With binary-encounter-Bethe (BEB) theory on G0W0 levels//ωB97X-D3(BJ), we obtain for gaseous Hf(OMe)3(SMe) (name: (methanethiolato)trimethoxohafnium) (remark: not checked against measurements) an electron-impact ionization rate coefficient (Maxwellian electrons, kT = 2 eV) of 9e-16 m³/s, an electron-impact ionization rate coefficient (Maxwellian electrons, kT = 3 eV) of 6.5e-15 m³/s, an electron-impact ionization rate coefficient (Maxwellian electrons, kT = 5 eV) of 3.9e-14 m³/s and an electron-impact ionization rate coefficient (Maxwellian electrons, kT = 10 eV) of 1.9e-13 m³/s.
Calculations on an Ag dopant on a Si site (Ag_Si) in β-Si₃N₄ (charge -1, spin 1, about Cs symmetry, nucleus: Si with 4 N at 1.64 to 1.75 Å, 3.0 Å from the atom with the most spin, mean of 2 alike) with DD-PBE0 on HSE06 geometries (remark: the isotropic part lacks core polarization) yield an isotropic ²⁹Si hyperfine coupling a of 3.62 MHz and an axial ²⁹Si hyperfine coupling b (A∥ = a + 2b) of -0.35 MHz.
With PBE0-D3(BJ) on r2SCAN+rVV10 geometries, we obtain for the reaction Si-O + HBr → Si-Br + H-O of one molecule with one Si-O bond in amorphous SiOCN with 11% H (modelled as Si40O40N18C10H14) (at one 1.63 Å bond picked for a low transition state, with the attacked Si bonded to 4 O, and the leaving O to 2 Si at an angle of 144° to the bond) (remark: the glass is a bond-switching model) a calculated gap of the cell at Γ (before the molecule comes) of 6.46 eV, a calculated gap of the cell at Γ (with the molecule beside it, before it reacts) of 6.47 eV, a calculated gap of the cell at Γ (at the transition state) of 5.84 eV and a calculated gap of the cell at Γ (in the product) of 6.44 eV.
Calculations on Hg on Sn's site in rutile SnO2 in P42/mnm (in its lowest form at each charge) with DFT-r2SCAN (remark: the supercell may bias an open shell's anisotropy; not checked against measurements) yield a slope of the formation energy with tensile biaxial strain in the (001) plane (charge +1, Fermi level at the valence band top) of 44 meV/% and a slope of the formation energy with tensile strain under uniaxial stress along [100] (charge +1, Fermi level at the valence band top) of 9 meV/%.